Compound & Space group & System & Method & Remark & Result \\
\hline
Hf$_{2}$WAl$_{3}$ & R$\bar{3}$m, rhombohedral & +3% uniaxial strain along [0001], other dimensions held & PET-OMAD-S (machine-learned potential) & - & lowest Γ-point phonon frequency excluding acoustic modes (imaginary reported as negative) 88.93 cm-1 \\
Nb$_{7}$Ge & Pm$\bar{3}$, cubic & - & DFT (LDA) & doubtful: it includes the strain energy of another functional's geometry & heat of formation -0.16 eV per atom \\
Ga$_{2}$Al$_{3}$N$_{5}$ & R3m, rhombohedral & - & DFT-PBEsol & - & hole effective mass m$_{h}$* harmonically averaged over directions 0.566 m_0; G$_{Hill}$ 113.4 GPa; VRH Young's modulus 285.4 GPa; elastic constant C$_{11}$ 386.9 GPa; elastic constant C$_{12}$ 119.9 GPa \\
CsBaF$_{3}$ & R3c, rhombohedral & - & DFT (r2SCAN) & doubtful & hole effective mass m$_{h}$* harmonically averaged over directions 2.188 m_0 \\